{"formula": "amorphous InGaZnO4", "case": "O atom (bonded to 2 In and 1 Ga; to 2 In and 2 Ga without the defect; 2.79 Å from the defect) at an O vacancy holding two H (charge +2; as one H on metal and a hydroxyl; the missing O was bonded to 1 Ga and 3 Zn; nearest metals Zn at 1.8 Å, Zn at 1.9 Å, Zn at 2.7 Å, Ga at 3.1 Å and In at 3.4 Å)", "xc": "DFT-r2SCAN", "remark": "such values missed their lab check; a learned potential made the glass", "C_Q(¹⁷O) [MHz]": 4.00, "ηQ": 0.77}